Simulation summary

* Cu₅Sn (Cmmm, orthorhombic): DFT-r2SCAN density of states at the Fermi level with spin-orbit coupling 0.27 per eV per atom
* La5YN5 (C2/m): DFT-r2SCAN 5d orbital population per La atom (occupied states) 1.6, occupied La 5d band center relative to the Fermi level -2.40 eV, 4f orbital population per La atom (occupied states) 0.2, occupied La 4f band center relative to the Fermi level -2.19 eV, 4d orbital population per Y atom (occupied states) 1.4, occupied Y 4d band center relative to the Fermi level -2.61 eV